RPBE ΔSCF on r²SCAN+rVV10 geometries predicts that an O atom (bonded to C; one of 2 alike) of intact adsorbed Mo(CO)6 on uncovered (110) face of tantalum (adsorption density 0.81 nm⁻²) (remark: its lab check passed, but had no case like this; a charge-transfer final state, so the main line may lie higher) has an O 1s binding energy (referenced to the Fermi level, calibrated to one measured line) of 532.26 eV.
HSE06 ΔSCF on r²SCAN+rVV10 geometries gives an O atom (in C3H8AlO2; bonded to H and Al) of the adsorbed product of the step O-AlMe(OiPr)* + H2O → O-Al(OH)(OiPr)* + CH4 (earlier: AlMe2(OiPr) monomer binds at O-H and loses Me as CH4) on hydroxyl-covered monoclinic HfO2(-111) with OH densities of 2.3 nm⁻² (terminal) and 2.3 nm⁻² (bridging) (adsorption density 0.76 nm⁻²) (remark: its lab check passed, but had no case like this; the product may have lower forms) an O 1s core ionization energy (relative to the vacuum level of the surface with no adsorbate, calibrated using one experimental peak) of 536.93 eV and an O 1s binding energy shift relative to the substrate peak of 1.74 eV.
r²SCAN ΔSCF on r²SCAN+rVV10 geometries predicts that an O atom (bonded to C, and to Al of the surface) of intact adsorbed COS on bare α-Al2O3(0001) (coverage 0.73 per nm²) (remark: its lab check passed, but had no case like this) has an O 1s core ionization energy (relative to the vacuum level of the surface with no adsorbate, calibrated using one experimental peak) of 537.95 eV, an O 1s binding energy shift relative to the substrate peak of 2.61 eV, an O 1s CLS in the initial-state approximation, relative to the substrate peak of 2.25 eV and an O 1s core-level shift from the substrate line (final-state part only) of 0.36 eV.
HSE06 ΔSCF on r²SCAN+rVV10 geometries gives a surface O atom (bonded to H and Ga, and to Ti of the adsorbate; donating an H bond to O; 1.4 Å below the adsorbate-free surface's top heavy atom) beside the adsorbed product of the step O-Ti(OiPr)3* + H2O → O-Ti(OH)(OiPr)2* + iPrOH (earlier: Ti(OiPr)4 binds at O-H and loses OiPr as iPrOH) on amorphous InGaZnO4 with a surface OH density of 6.9 nm⁻² (adsorption density 0.86 nm⁻²) (remark: its lab check passed, but had no case like this; one small patch, and a learned potential made the glass; the surface is metastable, as it has a lower form; the product may have lower forms) an O 1s core ionization energy (relative to the vacuum level of the surface with no adsorbate, calibrated using one experimental peak) of 536.22 eV and an O 1s binding energy shift relative to the substrate peak of 1.68 eV.
PBEsol ΔSCF on r²SCAN+rVV10 geometries gives an O atom (in CO; bonded to C, and to 3 Ti of the surface) of the adsorbed product of the step CoCp(CO)2 → Co(C5H5)(CO)* + CO* on uncovered (0001) face of titanium (adsorption density 0.84 nm⁻²) (remark: its lab check passed, but had no case like this; the product may have lower forms) an O 1s binding energy (referenced to the Fermi level, calibrated to one measured line) of 532.57 eV.
HSE06 ΔSCF on r²SCAN+rVV10 geometries gives an O atom (in C2H7O3Si; bonded to 2 O) of the adsorbed product of the step O-SiHMe2* + O3 → O-SiMe2(OOOH)* (earlier: SiH2Me2 binds at O-H and loses H as H2) on (101) surface of α-cristobalite SiO2 with a single-silanol density of 4.9 nm⁻² (adsorption density 0.61 nm⁻²) (remark: its lab check passed, but had no case like this; the product may have lower forms; less sure, as electrons probably drifted into a level that the hole pulls down) an O 1s core ionization energy (relative to the vacuum level of the surface with no adsorbate, calibrated using one experimental peak) of 540.84 eV and an O 1s binding energy shift relative to the substrate peak of 2.89 eV.
r²SCAN ΔSCF on r²SCAN+rVV10 geometries predicts that an O atom (bonded to C and Si) of intact adsorbed SiPh(OMe)3 on uncovered (110) face of molybdenum (adsorption density 0.65 nm⁻²) (remark: its lab check passed, but had no case like this; the hole is probably overscreened in this small cell; a charge-transfer final state, so the main line may lie higher) has an O 1s binding energy (referenced to the Fermi level, calibrated to one measured line) of 533.21 eV.
PBEsol ΔSCF on r²SCAN+rVV10 geometries gives a surface O atom (bonded to 3 Zn, and to Zn of the adsorbate; 1.6 Å below the adsorbate-free surface's top heavy atom) beside the adsorbed product of the step O-H* + ZnEt2 → O-ZnEt* + C2H6 on hydroxylated ZnO(10-10) surface of wurtzite with 3.0 terminal OH, 3.0 bridging OH and 3.0 H2O molecules per nm² (adsorption density 0.75 nm⁻²) (remark: its lab check passed, but had no case like this; the product may have lower forms) an O 1s core ionization energy (relative to the vacuum level of the surface with no adsorbate, calibrated using one experimental peak) of 535.29 eV and an O 1s binding energy shift relative to the substrate peak of 0.24 eV.
HSE06 ΔSCF on r²SCAN+rVV10 geometries predicts that a surface O atom (bonded to 2 Ti, and to C of the adsorbate; 0.2 Å above the adsorbate-free surface's top heavy atom) beside intact adsorbed hexafluoroacetylacetone (enol) on bare (101) surface of anatase TiO2 (adsorption density 0.86 nm⁻²) (remark: its lab check passed, but had no case like this; at best metastable, as a reacted form is lower) has an O 1s core ionization energy (relative to the vacuum level of the surface with no adsorbate, calibrated using one experimental peak) of 537.04 eV and an O 1s binding energy shift relative to the substrate peak of 1.40 eV.
r²SCAN ΔSCF on r²SCAN+rVV10 geometries gives a surface O atom (bonded to 2 H and 3 Mg; donating an H bond to Br, donating 2 H bonds to O; 0.2 Å above the adsorbate-free surface's top heavy atom) beside reacted HBr (split into Br (with no bond to the surface) and H (on O)) on hydroxylated MgO(111) surface with 13.1 bridging OH groups per nm² (adsorption density 1.09 nm⁻²) (remark: its lab check passed, but had no case like this; other products may be lower) an O 1s core ionization energy (relative to the vacuum level of the surface with no adsorbate, calibrated using one experimental peak) of 536.16 eV, an O 1s binding energy shift relative to the substrate peak of 3.93 eV, an O 1s CLS in the initial-state approximation, relative to the substrate peak of 3.20 eV and an O 1s core-level shift from the substrate line (final-state part only) of 0.73 eV.
RPBE ΔSCF on r²SCAN+rVV10 geometries gives an O atom (bonded to C and Si; one of 2 alike) of intact adsorbed Si(OEt)4 on bare C54-TiSi2(001) (coverage 0.64 per nm²) (remark: its lab check passed, but had no case like this; the thin slab distorts; the surface is metastable, as it has a lower form) an O 1s binding energy (referenced to the Fermi level, calibrated to one measured line) of 531.97 eV.
PBEsol ΔSCF on r²SCAN+rVV10 geometries predicts that an O atom (bonded to H and C; donating an H bond to O) of intact adsorbed hexafluoroacetylacetone (enol) on bare In0.5Ga0.5As(110) surface (adsorption density 0.69 nm⁻²) (remark: its lab check passed, but had no case like this; the alloy is an ordered stand-in) has an O 1s core ionization energy (relative to the vacuum level of the surface with no adsorbate, calibrated using one experimental peak) of 537.24 eV.
HSE06 ΔSCF on r²SCAN+rVV10 geometries gives a surface O atom (bonded to 2 Sn, and to Zn of the adsorbate; 0.7 Å below the adsorbate-free surface's top heavy atom) beside the adsorbed product of the step O-ZnEt* + H2O → O-Zn(OH)* + C2H6 (earlier: ZnEt2 binds at O-H and loses Et as C2H6) on rutile SnO2(110) hydroxylated to 4.7 terminal OH and 4.7 bridging OH per nm² (adsorption density 0.78 nm⁻²) (remark: its lab check passed, but had no case like this; the product may have lower forms) an O 1s core ionization energy (relative to the vacuum level of the surface with no adsorbate, calibrated using one experimental peak) of 536.17 eV and an O 1s binding energy shift relative to the substrate peak of 0.13 eV.
HSE06 ΔSCF on r²SCAN+rVV10 geometries gives a surface O atom (bonded to Ge, and to In of the adsorbate; level with the adsorbate-free surface's top heavy atom) beside the adsorbed product of the step O-H* + InMe3 → O-InMe2* + CH4 on Ge(100)-(2×1) with every dimer capped by one OH and one H, the OH groups aligned on one side of the row (adsorption density 0.78 nm⁻²) (remark: its lab check passed, but had no case like this; the product may have lower forms) an O 1s core ionization energy (relative to the vacuum level of the surface with no adsorbate, calibrated using one experimental peak) of 533.85 eV.
r²SCAN ΔSCF on r²SCAN+rVV10 geometries gives an O atom (bonded to C and Si, and to Si of the surface) of intact adsorbed Si(OEt)4 on clean NiSi(010) surface (indexed in Pnma with b as the shortest axis) (adsorption density 0.44 nm⁻²) (remark: its lab check passed, but had no case like this; the thin slab distorts; the surface is metastable, as it has a lower form) an O 1s binding energy (referenced to the Fermi level, calibrated to one measured line) of 534.02 eV.
r²SCAN ΔSCF predicts that an O atom (bonded to 2 Zr at 2.06 to 2.49 Å and 2 Hf at 2.16 to 2.23 Å; 2.3 Å from the defect's centre; 4.3 Å into the orthorhombic Hf0.5Zr0.5O2 from the electrode's outer plane that the polarization points towards) at an O vacancy (2.1 Å into the orthorhombic Hf0.5Zr0.5O2 from the electrode's outer plane that the polarization points towards) in a stack of W(001)/o-Hf0.5Zr0.5O2/W(001) heterostructure with excess O at an areal density of 6.0 nm⁻² (remark: atoms' shifts narrowly missed their lab check; one small model of the interface; the stack has a lower, rebuilt form; the oxide's binding energies are probably too high) has an O 1s BE (vs. EF, calibrated to one measured line) of 531.27 eV.